{"formula": "aminated monoclinic HfO2(001), with 3.8 bridging NH2 and 3.8 bridging OH per nm², then modified (added HF: 5.7 per nm²)", "case": "recoil ejection of F from the surface, F bonded to 1 surface Hf atom and 2.32 Å lower than the highest atom, initial velocity along the outward normal, 1.06 nm² supercell, T = 0 K", "xc": "PBEsol on r²SCAN geometries", "remark": "not checked against measurements", "frozen-atom removal energy (to take neutral F far away with every atom frozen) [eV]": 7.58}
{"formula": "initially bare Si(100), with buckled dimers (p(2×2)), then modified (added Br: 5.1 per nm²)", "case": "recoil ejection of SiBr from the surface, kick along the outward normal to the group SiBr as a whole, which has 3 Si-Si bonds to the surface and whose Si lies 2.10 Å below the highest atom, 1.18 nm² cell at 0 K", "xc": "RPBE on r²SCAN geometries", "remark": "the same calculation in r2SCAN missed its lab check on differences between elements' cohesive energies", "frozen-atom removal energy (to take neutral SiBr far away with every atom frozen) [eV]": 5.16}